Relaxed structures from a DFT study of the gas-phase abstraction IrH(CO)4 + Cl → Ir(CO)4 + HCl

They can include metastable forms and fragments. Learned potentials proposed many of the starting structures.

The reactants' complex (4 C, 1 Cl, 1 H, 1 Ir and 4 O atoms, doublet), relaxed in ωB97X-D3(BJ):
11
pbc="F F F"
Ir -0.133 0.066 0.095
C -1.505 -1.259 -0.339
O -2.349 -1.985 -0.527
C 0.272 0.658 -1.813
O 0.443 1.031 -2.863
C 1.398 -1.4 0.148
O 1.784 -2.067 1.016
C 0.98 1.384 1.011
O 1.553 2.165 1.591
H -0.509 -0.349 1.601
Cl -1.935 1.757 0.08
